{"formula": "diamond cubic silicon", "case": "Y interstitial defect (Y(i)), charge +2, spin 1/2, about C3v symmetry, nucleus: Si with 4 Si at 2.35 Å, 5.99 Å from the atom with the most spin, mean of 3 alike", "xc": "PBEsol on HSE06 geometries", "remark": "the isotropic part lacks core polarization", "isotropic ²⁹Si hyperfine coupling a [MHz]": -18.5, "axial ²⁹Si hyperfine coupling b (A∥ = a + 2b) [MHz]": -0.72}